Calculated properties

Q: What does B3LYP-D4/C-PCM with no outer waters give for AgCl2⁻ (aq) (singlet state, linear geometry)?
A: The d(Ag–Cl) is 2.374 Å.